| compound | system | functional | remark | initial-state O 1s binding-energy shift (relative to its element's mean in the defect-free film) [eV] | initial-state O 1s binding-energy shift (relative to the same atom without the defect) [eV] |
|---|---|---|---|---|---|
| amorphous Ga-Zn oxide (Ga:Zn = 1:2) | O atom (bonded to 1 Ga and 2 Zn; 2.88 Å from the defect) at an O vacancy holding one H (charge -1; as H on metal; the missing O was bonded to 3 Ga; nearest metals Ga at 1.5 Å, Ga at 1.9 Å, Ga at 2.0 Å, Zn at 2.5 Å and Zn at 3.4 Å) | r²SCAN | not checked against measurements; a learned potential made the glass; it may ionize in a larger cell; metals trap two of the electrons, and in HSE06 such forms are almost never as stable as charge +1; without the cell's charged background, about 0.2 eV higher per unit of positive charge; with the core hole its sign may differ | -0.76 | -0.36 |